Computed values

InGaSb$_{2}$(100) [P-4m2] [zincblende (110)]/Sr$_{4}$P$_{2}$O(001) [I4/mmm] junction / r²SCAN+rVV10 with HSE06 band edges / valence-band offset (film minus the substrate): 0.992 eV / conduction-band offset (film minus the substrate): -0.801 eV
BP(110) [F-43m]/MgF$_{2}$(110) [P4$_{2}$/mnm] junction / r²SCAN+rVV10 with HSE06 band edges / valence-band offset (film minus the substrate): 6.05 eV / conduction-band offset (film minus the substrate): -1.63 eV
monolayer SnSe2 on Ti2CCl2 / r²SCAN+rVV10 with HSE06 band edges (remark: this method failed a lab check: a barrier's change between two contacts, against spectra) / electron barrier height: 0.202 eV / hole barrier height: 1.23 eV
LaSe(100) [Fm-3m] covered by TiTe$_{2}$(0001) [P-3m1] / r²SCAN+rVV10 / work of separation W$_{sep}$: 1.11 J/m2 / shortest film–substrate distance: 3.18 Å / work function difference (film minus the substrate): 2.69 eV
SrZrN$_{2}$(10-14) [R-3m]/Tm$_{2}$O$_{2}$S(0001) [P-3m1] junction / r²SCAN+rVV10 with HSE06 band edges (remark: 4f levels left out) / valence-band offset (film minus the substrate): 1.14 eV / conduction-band offset (film minus the substrate): -1.85 eV
BN on BiTeCl / HSE06 with r²SCAN's spin-orbit shift / calculated E$_{g}$(bottom layer): 1.54 eV / calculated E$_{g}$(top layer): 5.65 eV
PtO2 on phosphorene / r²SCAN+rVV10 / interlayer adhesion energy: 18.6 meV Å⁻² / d$_{int}$: 3.01 Å / interface dipole energy: 0.314 eV
P21/c MoO2(10-1) on Pnma BaCO3(001), fit 2 / r²SCAN+rVV10 (remark: this method failed a lab check: work of separation) / work of separation W$_{sep}$: 0.320 J/m2
K$_{2}$Pt(111) [Fm-3m] covered by Al(100) [Fm-3m] / r²SCAN+rVV10 / shortest film–substrate distance: 3.45 Å / interface dipole potential: 1.58 eV
Li$_{3}$As(0001) [P6$_{3}$/mmc] covered by Au(111) [Fm-3m] / r²SCAN+rVV10 (remark: this method failed a lab check: work of separation) / work of separation W$_{sep}$: 1.11 J/m2
SrFI on PtSe2 / r²SCAN+rVV10 with HSE06 band edges / conduction-band offset (top layer minus the bottom layer): 2.27 eV
Fm-3m MgO(100) on F-43m ScPtSb(100) / r²SCAN+rVV10 / work of separation W$_{sep}$: 0.599 J/m2 / shortest film–substrate distance: 2.29 Å / interface dipole potential: -0.956 eV
CuGaSe$_{2}$(103) [I-42d] covered by RbAgO(100) [I4/mmm] / r²SCAN+rVV10 / work of separation W$_{sep}$: 0.910 J/m2 / shortest film–substrate distance: 1.82 Å / interface dipole potential: -2.54 eV
SrSi$_{6}$N$_{8}$(010) [Imm2] covered by Lu$_{2}$SiO$_{5}$(11-1) [C2/c] / r²SCAN+rVV10 / work of separation W$_{sep}$: 2.33 J/m2 / shortest film–substrate distance: 1.64 Å / interface dipole potential: -1.25 eV
W(110) on BaO(110) (rock salt structure) / r²SCAN+rVV10 (remark: this method failed a lab check: a work of adhesion's change between two substrates) / work of separation W$_{sep}$: 1.80 J/m2 / W$_{ad}$ (capped at 2γ_metal): 1.80 J/m2 / θ$_{c}$: 123 °
Pbca PdS2(001) on P63/mmc WSe2(0001) / r²SCAN+rVV10 / work of separation W$_{sep}$: 0.364 J/m2 / shortest film–substrate distance: 3.37 Å / interface dipole potential: 0.0322 eV
interface of β-Ga$_{1.75}$In$_{0.25}$O$_{3}$ with β-Al$_{0.25}$In$_{0.25}$Ga$_{1.5}$O$_{3}$ on β-Ga$_{2}$O$_{3}$(−201) / a dielectric-dependent hybrid + spin-orbit coupling (remark: this method failed a lab check: barrier for holes) / valence-band offset (first layer minus the second layer): 0.0255 eV
Bi$_{2}$In$_{4}$S$_{9}$(001) [P2$_{1}$/m]/Ge(110) [Fd-3m] junction / r²SCAN+rVV10 with HSE06 band edges / valence-band offset (film minus the substrate): -2.13 eV / conduction-band offset (film minus the substrate): -0.494 eV
Ti2AlC on CdZnTe2(110) / r²SCAN with HSE06 band edges (remark: this method failed a lab check: a barrier's change between two contacts on one III–V crystal; this method failed a lab check: a barrier's change between two nitrides or other such compounds on Si or Ge) / electron barrier height: 0.103 eV / hole barrier height: 1.37 eV
Ge(100) [Fd-3m] covered by KCl(100) [Fm-3m] / r²SCAN+rVV10 / work of separation W$_{sep}$: 0.255 J/m2 / shortest film–substrate distance: 2.54 Å / interface dipole potential: -1.24 eV
ZrTe$_{2}$(0001) [P-3m1]/Mg$_{3}$P$_{2}$(110) [Ia-3] contact / r²SCAN+rVV10 with HSE06 band edges (remark: this method failed a lab check: a barrier's change between two metals on one substrate) / electron barrier height: 1.32 eV / hole barrier height: 0.911 eV
Cu$_{3}$W electrode on amorphous ZrO$_{2}$ / r²SCAN with HSE06 band edges (remark: a learned potential made the glass; doubtful) / hole barrier height: 3.87 eV
BaSnO$_{3}$(100) [Pm-3m] covered by SrZrO$_{3}$(100) [Pm-3m] / r²SCAN+rVV10 / work of separation W$_{sep}$: 3.17 J/m2 / shortest film–substrate distance: 2.01 Å / interface dipole potential: -0.971 eV
NbS$_{2}$/ML Bi$_{2}$Te$_{3}$ contact / r²SCAN+rVV10 / work per unit area to rigidly separate the interface: 0.294 J/m2 / interlayer spacing at the contact: 3.29 Å / WF of the contact: 6.30 eV / E$_{vac}$(with sheet) − E$_{vac}$(without sheet): -0.814 eV